Calculations on gaseous SiHBrI⁺ (singlet, cation of: bromoiodosilyl radical) with ωB97X-D3(BJ) yield a Si Hirshfeld charge of 0.53 e, a H Hirshfeld charge of 0.02 e, a Br Hirshfeld charge of 0.17 e and an I Hirshfeld charge of 0.28 e.
Calculations on gaseous SiEtF (name: ethylfluorosilicon) with ωB97X-D3(BJ) yield a Si Hirshfeld charge of 0.31 e, a Hirshfeld charge on the ethyl group of -0.10 e and a F Hirshfeld charge of -0.21 e.
With ωB97X-D3(BJ), we obtain for gaseous SiCl3(OMe) (name: trichloro(methoxy)silane) a Si Hirshfeld charge of 0.41 e, a least positive Hirshfeld charge at a single Cl center of -0.10 e, a highest Hirshfeld charge on any Cl atom of -0.09 e and a Hirshfeld charge on the methoxy ligand of -0.12 e.
Calculations on gaseous Si(tBu)Cl3 (name: (tert-butyl)trichlorosilane) with ωB97X-D3(BJ) yield a Si Hirshfeld charge of 0.35 e, a Hirshfeld partial charge of the t-Bu group of -0.03 e and a Hirshfeld partial charge on each chlorine atom of -0.11 e.
Calculations on gaseous Si(OMe)3(StBu) (name: (tert-butanethiolato)trimethoxysilane) with ωB97X-D3(BJ) yield a Si Hirshfeld charge of 0.47 e, a Hirshfeld q(OMe) per ligand of -0.14 e and a Hirshfeld charge on the tert-butanethiolato ligand of -0.06 e.
With ωB97X-D3(BJ), we obtain for gaseous SiMeBr2⁻ (singlet, anion of: dibromo(methyl)silicon) a Si Hirshfeld charge of -0.07 e, a Hirshfeld charge on the CH₃ ligand of -0.24 e and a Hirshfeld partial charge on each bromine atom of -0.34 e.
Calculations on gaseous SiCl2(NMe3)⁻ (doublet, in loosely held pieces, anion of: dichloro(trimethylamine)silicon) with ωB97X-D3(BJ) yield a Si Hirshfeld charge of -0.10 e, a least positive Hirshfeld charge at a single Cl center of -0.74 e, a highest Hirshfeld charge on any Cl atom of -0.26 e, a Hirshfeld spin population on the Si atom of 0.78, a lowest Hirshfeld atomic spin density among the Cl atoms of 0.00 and a highest Cl Hirshfeld spin population of 0.09.
Calculations on gaseous SiMe3(OtBu) (name: (tert-butoxy)trimethylsilane) with ωB97X-D3(BJ) yield a Si Hirshfeld charge of 0.43 e, a net Hirshfeld charge of each methyl (CH3) ligand of -0.09 e and a Hirshfeld charge q(OtBu) of -0.14 e.
Calculations on gaseous SiH3(SMe)⁺ (doublet, cation of: (methanethiolato)silane) with ωB97X-D3(BJ) yield a Si Hirshfeld charge of 0.44 e, a Hirshfeld charge q per single-atom H ligand on the central Si of -0.01 e, a Hirshfeld charge on the methanethiolato ligand of 0.60 e, a Hirshfeld spin population on the Si atom of 0.04, an integrated spin density per monoatomic H ligand of the central Si (Hirshfeld partitioning) of 0 and a Hirshfeld spin population on the methanethiolato ligand of 0.93.
Calculations on gaseous SiH(OH)3⁺ (doublet, cation of: trihydroxysilane) with ωB97X-D3(BJ) yield a Si Hirshfeld charge of 0.76 e, a Hirshfeld charge of the monatomic H ligand on the Si center of 0.20 e, a charge on each hydroxyl ligand (Hirshfeld) of 0.01 e, a Hirshfeld spin population on the Si atom of 0.17, a Hirshfeld spin on the terminal H bound directly to the central Si of 0.65 and a Hirshfeld N_α − N_β for each hydroxo ligand of 0.06.
With ωB97X-D3(BJ), we obtain for gaseous SiH(NiPr2)⁺ (doublet, cation of: (diisopropylamido)hydridosilicon) a Si Hirshfeld charge of 0.60 e, a Hirshfeld charge of the monatomic H ligand on the Si center of 0.01 e, a Hirshfeld charge on the diisopropylamido ligand of 0.39 e, a Hirshfeld spin population on the Si atom of 0.76, a Hirshfeld spin on the terminal H bound directly to the central Si of 0.13 and a Hirshfeld spin population on the diisopropylamido ligand of 0.12.
With ωB97X-D3(BJ), we obtain for gaseous SiMeI2 (name: diiodo(methyl)silicon) a Si Hirshfeld charge of 0.20 e, a Hirshfeld charge on the CH₃ ligand of -0.05 e, a Hirshfeld partial charge on each iodine atom of -0.07 e, a Hirshfeld spin population on the Si atom of 0.63, a Hirshfeld-partitioned spin population of the methyl fragment of 0.09 and an unpaired spin population on each iodine from Hirshfeld analysis of 0.14.
With ωB97X-D3(BJ), we obtain for gaseous SiCp⁺ (singlet, cation of: (cyclopentadienyl)silicon) a Si Hirshfeld charge of 0.47 e and a Hirshfeld charge of the cyclopentadienyl ligand of 0.54 e.
Calculations on gaseous SiMe(NEt2) (name: (diethylamido)(methyl)silicon) with ωB97X-D3(BJ) yield a Si Hirshfeld charge of 0.15 e, a Hirshfeld charge on the CH₃ ligand of -0.12 e and a NEt2 ligand charge (Hirshfeld) of -0.04 e.
Calculations on gaseous Si(CH2Ph)(OMe)3 (name: (benzyl)trimethoxysilane) with ωB97X-D3(BJ) yield a Si Hirshfeld charge of 0.51 e, a Hirshfeld charge on the benzyl ligand of -0.06 e, a Hirshfeld charge of the least positive methoxo (OCH₃) ligand of -0.15 e and a most positive Hirshfeld fragment charge of a methoxo (OCH₃) ligand of -0.14 e.
Calculations on gaseous SiH2(OH)⁻ (singlet, anion of: dihydrido(hydroxo)silicon) with ωB97X-D3(BJ) yield a Si Hirshfeld charge of -0.32 e, a Hirshfeld charge q per single-atom H ligand on the central Si of -0.19 e and an OH group charge (Hirshfeld) of -0.30 e.
Calculations on gaseous Si(OH)(OMe)3⁺ (doublet, cation of: hydroxytrimethoxysilane) with ωB97X-D3(BJ) yield a Si Hirshfeld charge of 0.64 e, an OH group charge (Hirshfeld) of -0.06 e, a Hirshfeld charge of the least positive methoxo (OCH₃) ligand of -0.01 e, a most positive Hirshfeld fragment charge of a methoxo (OCH₃) ligand of 0.41 e, a Hirshfeld spin population on the Si atom of 0.01 and a Hirshfeld spin population of the OH ligand of 0.00.
Calculations on gaseous SiH(NHMe)⁻ (doublet, anion of: hydrido(methylamido)silicon) with ωB97X-D3(BJ) (remark: more diffuse functions might bind the anion more; the ion is at best metastable) yield a Si Hirshfeld charge of -0.50 e, a Hirshfeld charge of the monatomic H ligand on the Si center of -0.16 e, a Hirshfeld charge on the methylamido ligand of -0.34 e, a Hirshfeld spin population on the Si atom of 0.81, a Hirshfeld spin on the terminal H bound directly to the central Si of 0.04 and a Hirshfeld spin population on the methylamido ligand of 0.15.
Calculations on gaseous SiH2(NMe2)⁺ (singlet, cation of: (dimethylamido)dihydridosilicon) with ωB97X-D3(BJ) yield a Si Hirshfeld charge of 0.70 e, a Hirshfeld charge q per single-atom H ligand on the central Si of 0.01 e and a net Hirshfeld charge on the dimethylamide ligand of 0.27 e.
Calculations on gaseous SiH(NEt2) (name: (diethylamido)hydridosilicon) with ωB97X-D3(BJ) yield a Si Hirshfeld charge of 0.13 e, a Hirshfeld charge of the monatomic H ligand on the Si center of -0.11 e and a NEt2 ligand charge (Hirshfeld) of -0.02 e.
With ωB97X-D3(BJ), we obtain for gaseous SiCl2(CO) (name: carbonyldichlorosilicon) a Si Hirshfeld charge of 0.22 e, a Hirshfeld partial charge on each chlorine atom of -0.16 e and a Hirshfeld fragment charge of CO of 0.10 e.
With ωB97X-D3(BJ), we obtain for gaseous Si(nBu)F2⁻ (singlet, anion of: butyldifluorosilicon) a Si Hirshfeld charge of -0.07 e, a Hirshfeld charge on the butyl ligand of -0.34 e and a Hirshfeld partial charge on each fluorine atom of -0.29 e.
Calculations on gaseous Si(CF3)2⁺ (doublet, rearranged, cation of: bis(trifluoromethyl)silicon) with ωB97X-D3(BJ) yield a Si Hirshfeld charge of 0.72 e and a Hirshfeld spin population on the Si atom of 0.35.
With ωB97X-D3(BJ), we obtain for gaseous SiClBr⁻ (doublet, anion of: bromochlorosilylene) a Si Hirshfeld charge of -0.28 e, a Cl Hirshfeld charge of -0.34 e, a Br Hirshfeld charge of -0.38 e, a Hirshfeld spin population on the Si atom of 0.83, a Hirshfeld spin population on the Cl atom of 0.09 and a Hirshfeld spin population on the Br atom of 0.09.